{"compound": "an antiparallel bilayer of WS2 on MoS2 in AbA CbC stacking", "system": "sites lettered from the bottom, anions in capitals, strained to a common lattice, in an applied vertical field D/ε0, positive upward, atoms held fixed", "method": "DFT (LDA)", "remark": "not checked against measurements", "energy relative to AbA BaB stacking at 2 V/nm [meV per unit cell]": 27.57}
{"compound": "an antiparallel bilayer of MoSe2 on WSe2 midway between AbA BaB and AbA CbC stacking", "system": "sites lettered from the bottom, anions in capitals, strained to a common lattice, in an applied vertical field D/ε0, positive upward, atoms held fixed", "method": "r2SCAN+rVV10", "remark": "not checked against measurements", "energy relative to AbA BaB stacking at 2 V/nm [meV per unit cell]": 23.03}